Simulation summary

Compound; Symmetry; Functional; Result
C7H5Cl2NO; Cc; r2SCAN+rVV10 shifted to the HSE06 gap; "n (λ = 589 nm, E at 23° to c) 1.51; n (E ∥ b, λ = 589 nm) 1.98; refractive index at 589 nm in a direction 42° from the a axis 2.01"
Pb4O(PO4)2; P21/c; r2SCAN shifted to the HSE06 gap; "n (λ = 589 nm, E at 5° to c) 2.02; n(589 nm) nearly ⊥ bc 2.06; n (E ∥ b, λ = 589 nm) 2.06"
Sr2EuCu2GaO7; Ima2; r2SCAN shifted to the HSE06 gap; "refractive index along the a axis at 589 nm 2.03; n (E ∥ b, λ = 589 nm) 2.65; index of refraction along c at a wavelength of 589 nm 2.61"
Rb3Ce2YTe6; C2/m; r2SCAN+rVV10 shifted to the HSE06 gap; "n(589 nm, E ⊥ ab) 2.25; n (E ∥ b, λ = 589 nm) 2.41; refractive index along the a axis at 589 nm 2.41"
shannonite (Pb2O(CO3)); -; r2SCAN shifted to the HSE06 gap + SOC; "refractive index along the a axis at 589 nm 2.19; n (E ∥ b, λ = 589 nm) 2.03; index of refraction along c at a wavelength of 589 nm 2.18"
FeV(PO4)2(OH)2; P-1; r2SCAN+U shifted to the HSE06 gap; "refractive index for 589 nm light polarised at an angle of 13° to the b-axis 2.16; n (λ = 589 nm, E at 25° to c) 2.28; refractive index at 589 nm in a direction 30° from the a axis 2.53"
Li2CaNpF8; C2; r2SCAN shifted to the HSE06 gap; "n (λ = 589 nm, E at 10° to c) 1.51; refractive index at 589 nm in a direction 34° from the a axis 1.51; n (E ∥ b, λ = 589 nm) 1.53"
Li5TiCl8; Cmmm; r2SCAN+U shifted to the HSE06 gap; "refractive index along the a axis at 589 nm 1.78; n (E ∥ b, λ = 589 nm) 1.76; index of refraction along c at a wavelength of 589 nm 1.80"